DFT results

- H-covered Rh(100) at a coverage of 3.5 H atoms/nm², starting from the clean surface, 1.15 nm^2 surface supercell: r²SCAN+rVV10 (remark: from a provisional projection; its electronic state is in doubt) mean ICOHP of the intact back bonds to Rh before the modification (surface Rh bonded to 2 H of the added atoms) -1.33 eV, mean ICOHP of the intact back bonds to Rh after the modification (surface Rh bonded to 2 H of the added atoms) -1.18 eV